DFT results

| formula | system | theory | unit cell dimension a [Å] | mean nearest-neighbour distance [Å] | out-of-plane distance between the outermost atoms [Å] | spacing d between monolayer centers in the bilayer [Å] |
|---|---|---|---|---|---|---|
| PtS2 | 2D form, bilayer, parallel stacking, S over S | PBE+D3(BJ) | 3.537 | 2.389 | 8.454 | 5.973 |